Computed values

Ta3O7Br (space group Cmcm) by r2SCAN meta-GGA => electronic permittivity by r2SCAN 4.92
tetragonal AgCd2AlSe4 (space group I-42m, No. 121), As on the Se site (As_Se) by the study of a defect (r2SCAN+rVV10, against HSE06's band edges, with one trapped carrier's self-interaction removed) => defect's formation energy in mid-gap, under the growth that favours it 1.40 eV
tetragonal HoPaO4 (space group P4_2/mmc, No. 131) by HSE06 hybrid DFT (remark: 4f levels left out) => calculated band gap 4.28 eV
ScHfTaO6 (space group Pbcn), (010) surface, against: SiC by band alignment (HSE06, as a correction to r2SCAN) (remark: from the mean of two faces 0.5 eV apart; about 0.9 eV less on a face of like energy) => barrier for electrons from cubic SiC by HSE06 2.03 eV
(CPSF6)(C2PF6)(C2SF6)14 (space group P1) by HSE06 hybrid DFT => calculated least direct gap 2.02 eV
orthorhombic CaCdBe(SO4)F4 (space group Amm2, No. 38) by r2SCAN+U, scaled to measurement => energy of Mn²⁺'s emission from r2SCAN+U 2.48 eV
orthorhombic LaAlN2 (space group Pmmn, No. 59), no spin by r2SCAN+rVV10 => energy of formation -1.57 eV per atom
rhombohedral Lu2Zr11C12 (space group R-3m, No. 166), H at an interstitial site (H_i) by r2SCAN meta-GGA => binding energy of one added H atom 1.10 eV, volume that one added H atom takes up -3.0 Å³, change of the cell's net moment with one H atom added 0.00 μB
cubic K2Ni2O3 (space group I2_13, No. 199) by r2SCAN+U => shear modulus 6 GPa, Young's modulus 16 GPa
orthorhombic GdSnTaO6 (space group Pna2_1, No. 33) by r2SCAN meta-GGA => density 8.11 g/cm³, cohesive energy 6.53 eV/atom
(1 1 4) tetragonal Na2LaInPb4 surface (space group I4/mmm, No. 139) by r2SCAN+rVV10 => work function 3.46 eV
triclinic NaLiSn3O7 (space group P-1, No. 2) by HSE06 hybrid DFT => calculated band gap 4.00 eV
tetragonal NaMg2Ta3Re2 (space group P4/mmm, No. 123) by r2SCAN meta-GGA => density 10.47 g/cm³, energy above competing phases 325 meV/atom, cohesive energy 5.40 eV/atom, states at Fermi level 0.64 per eV per atom
(0 0 1) tetragonal Mg2Ti2Pt3 surface (space group I4/mmm, No. 139) by DFT (PBEsol) => surface energy 0.78 J/m²
CsCl-type ruthenium monosilicide by r2SCAN+rVV10 => volume 12.3 Å³ per atom
Cu4Mo5O17 (space group P-1) by r2SCAN meta-GGA => density 5.35 g/cm³, energy above competing phases 1 meV/atom, cohesive energy 5.26 eV/atom